Computed values

We ran r²SCAN ΔSCF on r²SCAN+rVV10 geometries on a surface Rh atom (bonded to 9 Rh, and to Cl of the adsorbate; level with the adsorbate-free surface's top heavy atom; one of 6 alike) beside intact adsorbed TiCl4 on pristine Rh(111) (coverage = 1.01/nm2) (remark: its lab check passed, but had no case like this) and found that its Rh 3d5/2 core-level binding energy relative to EF (calibrated against one experimental peak) is 306.81 eV, its Rh 3d5/2 relative binding energy (substrate line set to zero) is -0.41 eV, its initial-state Rh 3d5/2 chemical shift referenced to the substrate signal is -0.47 eV and its Rh 3d5/2 final-state shift vs. the substrate line is 0.06 eV.